Calculated properties

Compound & Space group & System & Theory & Remark & Result \\
\hline
Co3Ag2Cu3 & Cm & neutral Co-on-Ag antisite (site 2 of 2), 24-atom cell & MS0 & - & electronic density of states near the Fermi level (within about 0.4 eV) 0.434 states/eV per atom; spin polarisation near the Fermi level -31.81 %; total spin moment m_s of the cell 18.56 Bohr magnetons; largest local magnetic moment (spin contribution) 1.908 Bohr magnetons \\
La2CrGa6 & Fm-3m & neutral Ga-on-Cr antisite, 36-atom cell & PBEsol & not the ground state & average displacement of first-nearest-neighbor atoms away from the defect site 0.160 Å; maximum host-atom displacement Δr_max 0.160 Å \\
Ba6PdN & C2/m, No. 12 & H_i× center, 32 atoms per supercell & SG4 & - & electronic density of states near the Fermi level (within about 0.4 eV) 0.999 states/eV per atom \\
(101) TiPd3Zn2 surface & P4/mmm, No. 123 & 11.0 Å thick layer & BEEF-vdW & - & electronic density of states near the Fermi level (within about 0.2 eV) 0.602 states/eV per atom; spin polarisation near the Fermi level 13.88 %; largest local magnetic moment (spin contribution) 0.692 Bohr magnetons \\